compound, case, functional, remark, result
amorphous phase of In-Ga-Zn-O with 2:1:3 cation stoichiometry, "Zn atom (bonded to 4 O; 3.08 Å from the defect) at interstitial H (charge -1; as a hydroxyl; nearest metals Ga at 2.3 Å, Zn at 2.6 Å, Ga at 2.6 Å, In at 2.8 Å and In at 2.8 Å)", HSE06 on r²SCAN geometries, "such values missed their lab check; a learned potential made the glass; metals trap two of the electrons, and in HSE06 such forms are almost never as stable as charge +1; includes a lasting rearrangement of the glass; the sign means little, as η is near 1", ⁶⁷Zn quadrupole coupling C_Q (eQV_zz/h) -17.0 MHz
amorphous gallium zinc oxide with an atomic Ga:Zn ratio of 1:5, "Zn atom (bonded to 4 O; 3.85 Å from the defect) at an O vacancy holding one H (charge +1; as H on metal; the missing O was bonded to 1 Ga and 2 Zn; nearest metals Ga at 1.7 Å, Zn at 1.9 Å, Zn at 2.1 Å, Ga at 3.2 Å and Zn at 3.2 Å)", DFT-r2SCAN, such values missed their lab check; a learned potential made the glass, ⁶⁷Zn quadrupole coupling C_Q (eQV_zz/h) 25.5 MHz; EFG asymmetry parameter η 0.55
amorphous In-Ga-Zn oxide (In:Ga:Zn = 1:1:2), "Zn atom (bonded to 4 O; 3.10 Å from the defect) at an O vacancy with one H 4.8 Å away (charge -1; as H on metal; the missing O was bonded to 1 In and 2 Zn; the metals nearest to the vacant site are In at 1.4 Å, Zn at 2.0 Å, Zn at 2.5 Å, Zn at 3.1 Å and Zn at 3.3 Å)", LAK on r²SCAN geometries, "such values missed their lab check; a learned potential made the glass; metals trap two of the electrons, and in HSE06 such forms are almost never as stable as charge +1", ⁶⁷Zn quadrupole coupling C_Q (eQV_zz/h) -20.9 MHz
amorphous indium zinc oxide with an atomic In:Zn ratio of 1:5, "Zn atom (bonded to 4 O; 3.97 Å from the defect) at an O vacancy (charge 0; the missing O was bonded to 4 Zn; nearest metals Zn at 1.6 Å, Zn at 1.8 Å, Zn at 1.8 Å, Zn at 2.2 Å and Zn at 2.7 Å)", HSE06 on r²SCAN geometries, such values missed their lab check; a learned potential made the glass; it may ionize in a larger cell, ⁶⁷Zn quadrupole coupling C_Q (eQV_zz/h) -20.3 MHz